Calculated properties

At the transition-state theory with Eckart tunneling on PW6B95-D3(BJ)//ωB97X-D3(BJ) level, the gas-phase formation of SiH(CH3)3 and SiH3SiH2Cl from SiCl(CH3)3 and Si2H6 via ligand exchange (remark: not checked against measurements) shows a log10 k_HPL at 100 °C (k in cm³/molecule/s) of -38.8, a log10 k_HPL at 200 °C (k in cm³/molecule/s) of -33.6, a log10 k_HPL at 300 °C (k in cm³/molecule/s) of -30.2 and a log10 k_HPL at 400 °C (k in cm³/molecule/s) of -27.8.
At the RPBE ΔSCF on r2SCAN+rVV10 geometries level, a Si atom (bonded to 2 N and 2 C) of intact adsorbed SiMe2(NMe2)2 on clean Co(0001) surface (θ = 1.19 nm⁻²) (remark: not checked against measurements; the hole is probably overscreened in this small cell) shows a core-level Si 2p3/2 binding-energy shift (relative to Si bonded to 2 N and 2 C in gaseous SiMe2(NMe2)2, after adding the adsorbate-free surface's work function) of 0.72 eV.